We ran B3LYP-D4/C-PCM with no outer waters on [Zr(NCS)(OH)<sub>3</sub>(H<sub>2</sub>O)<sub>2</sub>] in aqueous solution (distorted octahedral, singlet, ligand bound by 1 N; ligand, in any protonation state: thiocyanate) and found that its Zr–N(ligand) bond length is 2.227 Å, its minimum zirconium–oxygen bond length to an OH ligand is 1.988 Å, its longest Zr–O(hydroxo) distance is 2.003 Å and its zirconium–water bond length is 2.346 Å.